First-principles data

| Crystal | Symmetry | Case | Method | Remark | ΔE_sub [eV] |
|---|---|---|---|---|---|
| SC16 GaAs | Pa-3 | N substituting for As, 1 in 16 | revTPSS | doubtful: it includes the strain energy of another functional's geometry | 0.9 |
| Fe4AlSi3 | P4/mmm | zinc-on-aluminum substitution, 1-in-4 replacement | LDA | doubtful: it includes the strain energy of another functional's geometry | 1.5 |